| crystal | space group | measured | theory | shear modulus G [GPa] | Young's modulus [GPa] | Poisson ratio | ρ [g/cm^3] | bulk modulus [GPa] | Ranganathan–Ostoja-Starzewski anisotropy index |
|---|---|---|---|---|---|---|---|---|---|
| NiIrIn2 | P4/mmm | - | r2SCAN meta-GGA | 56.9 | 153 | 0.34 | 12.5 | 163 | 1.2 |
| Sr6GeO8 | Fm-3m | - | r2SCAN meta-GGA | 58.5 | 146 | 0.25 | 4.80 | 97.4 | 0.04 |
| Mo2Dy5O12 | C2 | - | r2SCAN+U | 69.2 | 182 | 0.32 | 7.94 | 167 | 0.44 |
| Ca3Ni8Ga | R3m | - | r2SCAN meta-GGA | 40.1 | 108 | 0.34 | 6.43 | 113 | 0.17 |
| BaMg2GaGe | I4mm | - | r2SCAN meta-GGA | 36.7 | 86.7 | 0.18 | 4.33 | 45.3 | 0.26 |
| MoScC2 | P63/mmc | - | r2SCAN meta-GGA | 94.5 | 252 | 0.33 | 6.18 | 255 | 1.7 |
| Zn10ZrMg | Pmmm | - | r2SCAN meta-GGA | 54.8 | 138 | 0.26 | 6.82 | 94.5 | 0.26 |
| B2 uranium monobismuthide | - | UBi (sodium chloride structure, Fm-3m): density 11.52 g/cm³ | r2SCAN+rVV10 | 28.5 | 75.8 | 0.33 | 13.2 | 75.1 | 0.03 |